tetragonal manganese oxide Mn3O4 (I41/amd, No. 141)
functional: r2SCAN+U
energy gain of noncollinear order over the lowest collinear state: 0.0 meV per magnetic atom
energy gain of noncollinear order at fixed geometry: 0.0 meV per magnetic atom
stabilisation energy of non-coplanar magnetic order with respect to the lowest-energy planar or collinear order: 0.0 meV per magnetic atom
energy gain of the lowest magnetic state found (collinear or noncollinear) over the trial's own order: 0.0 meV per magnetic atom
net moment per magnetic atom from an unconstrained noncollinear calculation: 0.00 μ_B
magnetisation μ₀M with spins free to rotate: 0.00 T

Ca5Ir3O12 (P-62m)
functional: r²SCAN
energy gain of noncollinear order over the lowest collinear state: 0.0 meV per magnetic atom
energy gain of noncollinear order at fixed geometry: 0.0 meV per magnetic atom
stabilisation energy of non-coplanar magnetic order with respect to the lowest-energy planar or collinear order: 0.0 meV per magnetic atom
energy gain of the lowest magnetic state found (collinear or noncollinear) over the trial's own order: 0.0 meV per magnetic atom
net moment per magnetic atom from an unconstrained noncollinear calculation: 0.56 μ_B
magnetisation μ₀M with spins free to rotate: 0.08 T

rhombohedral SrBiMnFeO6 (R3, No. 146)
functional: r²SCAN
energy gain of noncollinear order over the lowest collinear state: 0.8 meV per magnetic atom
energy gain of noncollinear order at fixed geometry: 0.6 meV per magnetic atom
stabilisation energy of non-coplanar magnetic order with respect to the lowest-energy planar or collinear order: 0.0 meV per magnetic atom
energy gain of the lowest magnetic state found (collinear or noncollinear) over the trial's own order: 0.8 meV per magnetic atom
angle between the closest noncollinear magnetic moments: 119 degrees
net moment per magnetic atom from an unconstrained noncollinear calculation: 0.00 μ_B

tetragonal lanthanum cobalt germanide LaCo2Ge2 (I4/mmm, No. 139)
functional: r²SCAN
energy gain of noncollinear order over the lowest collinear state: 0.0 meV per magnetic atom
energy gain of noncollinear order at fixed geometry: 0.0 meV per magnetic atom
stabilisation energy of non-coplanar magnetic order with respect to the lowest-energy planar or collinear order: 0.0 meV per magnetic atom
energy gain of the lowest magnetic state found (collinear or noncollinear) over the trial's own order: 0.0 meV per magnetic atom
net moment per magnetic atom from an unconstrained noncollinear calculation: 0.00 μ_B
magnetisation μ₀M with spins free to rotate: 0.00 T

hexagonal lanthanum manganese copper arsenide La2Mn3Cu9As7 (P-6, No. 174)
functional: r²SCAN
energy gain of noncollinear order over the lowest collinear state: 8.9 meV per magnetic atom
energy gain of noncollinear order at fixed geometry: 9.9 meV per magnetic atom
stabilisation energy of non-coplanar magnetic order with respect to the lowest-energy planar or collinear order: 0.0 meV per magnetic atom
energy gain of the lowest magnetic state found (collinear or noncollinear) over the trial's own order: 8.9 meV per magnetic atom
angle between the closest noncollinear magnetic moments: 120 degrees
net moment per magnetic atom from an unconstrained noncollinear calculation: 0.00 μ_B